Calculated properties

formula  space group  method  result
Y6Bi5Te  C2/m, No. 12  r2SCAN+rVV10  DOS at E_F 0.21 per eV per atom
Sr6Nb2O11  P1, No. 1  HSE06  calculated band gap 5.05 eV
YPd6Cu  P4/mmm  r²SCAN  average interband ε₂ between 800 and 2500 nm 39
Ba3CeHf2O9  P-3m1, No. 164  r²SCAN  EFG V_zz (Ce) -3.68 ×10²¹ V/m²; EFG asymmetry (Ce) 0.00; EFG V_zz (Hf) 1.43 ×10²¹ V/m²; EFG asymmetry (Hf) 0.00; Hf quadrupolar coupling constant C_Q (absolute value) 116 MHz; highest nuclear quadrupole resonance frequency of hafnium 25.0 MHz
Pt8Zn2Ge  C2/m, No. 12  r²SCAN  Pt 5d contribution to N(E_F) in states per eV per Pt atom 0.61; Zn 3d contribution to N(E_F) in states per eV per Zn atom 0.012; Ge 4s contribution to N(E_F) in states per eV per Ge atom 0.13; Ge 4p contribution to N(E_F) in states per eV per Ge atom 0.27
Ni3GeB  P63/mmc, No. 194  r²SCAN  volume per atom 10.4 Å3/atom
Mn3Ru4Ga  Pmmm  r2SCAN + SOC  MAE density 1.63 MJ/m³; magnetic anisotropy ΔE 0.36 meV per magnetic atom; magnetic anisotropy field H_K 11 T; hardness parameter κ 3.79; theoretical maximum energy product 28 kJ/m³; magnetization due to electron spin 0.38 T
KAg3Cd(CN)6  P312, No. 149  r²SCAN  ab-plane effective electron mass 0.45 m_e; effective electron mass in the c direction 2.5 m_e
Zr2MnFe3  P63/mmc  r²SCAN  Zr 4d contribution to N(E_F) in states per eV per Zr atom 0.28; Mn 3d contribution to N(E_F) in states per eV per Mn atom 0.37; Fe 3d contribution to N(E_F) in states per eV per Fe atom 0.27
Ba2NiPt4Ge3  P-4m2, No. 115  r²SCAN  heat of formation -0.68 eV per atom
Hf3CoPd2Zn3  P-62m, No. 189  r²SCAN  DOS at E_F 0.30 per eV per atom
Ta2NbRh3  Pmma, No. 51  r²SCAN  Ta 5d contribution to N(E_F) in states per eV per Ta atom 0.94; Nb 4d contribution to N(E_F) in states per eV per Nb atom 1.03; Rh 4d contribution to N(E_F) in states per eV per Rh atom 0.39
CaMnAs2O7  P21/c  r2SCAN+U  O 2p electron count per atom (filled states) 5.1; occupied O 2p band center relative to the valence band maximum -3.74 eV
C17H15BrO2S  P-1  r2SCAN+rVV10  m*_h (20° off [1−11]) 9.4 m_e; hole mass 26° off the bc-plane normal 14 m_e; effective mass of holes at 10° to the b-axis 30 m_e
Mn4Ir7Ge6  Im-3m, No. 229  r²SCAN  Ge 4p electron count per atom (filled states) 3.0; normalized first moment of the occupied Ge 4p projected density of states about E_F -4.20 eV
Yb2CoFeO6  C2/m, No. 12  HSE06  magnitude of the largest Fe magnetic moment within atomic spheres 3.98 μ_B; magnitude of the largest Yb magnetic moment within atomic spheres 0.99 μ_B; magnitude of the largest Co magnetic moment within atomic spheres 0.13 μ_B; magnitude of the largest O magnetic moment within atomic spheres 0.10 μ_B
Ba5SrO6  C2/m, No. 12  HSE06  calculated band gap 3.48 eV
La3Pd2Au4  C2/m  r²SCAN  shear modulus G 13.3 GPa; elastic modulus (E) 37.7 GPa; Poisson's ratio 0.42; mass per unit volume 11 g/cm^3; inverse volume compressibility 68.8 GPa; universal anisotropy 3.8
CeCr(AsO4)2  P-3  HSE06  calculated band gap 4.80 eV
K(NH3)2Cl  C2/c, No. 15  r2SCAN+rVV10 shifted to the HSE06 gap  direct absorption edge (α = 1 μm⁻¹) 6.07 eV; calculated onset energy in excess of the band gap E_g 0.08 eV; direct absorption edge (α = 10 μm⁻¹) 6.89 eV; linear absorption coefficient (direct transitions, 589 nm) 0.00 per μm; maximum theoretical PV efficiency for a 0.5-micrometer-thick absorber (direct absorption only) 0.0 %
W3(PO4)2(P2O7)3  P-3c1, No. 165  r2SCAN+rVV10  calculated band gap 1.99 eV
Ca5NpN5  C2/m, No. 12  r²SCAN  magnitude of the Np spin magnetic moment with spin-orbit coupling 1.09 μ_B; total spin moment (SOC included) 1.00 μB per formula unit
FeTiO4  I-4m2, No. 119  r2SCAN+U  bare plasma frequency ω_pl 1.93 eV; square root of the mean-square Fermi velocity 5.23 ×10⁵ m/s; bulk resistivity × electron mean free path 68.6 ×10⁻¹⁶ Ω m²; lowest plasma frequency ω_p 0.08 eV; maximum plasma frequency 2.37 eV; electrical resistivity times electron mean free path (ρ·λ) for transport along the best axis 45.8 ×10⁻¹⁶ Ω m²
MoNi3Pd3  P63/m  r²SCAN  optical reflectivity R at 450 nm 66 %; optical reflectivity R at 550 nm 68 %; optical reflectivity R at 633 nm 68 %; optical reflectivity R at 650 nm 68 %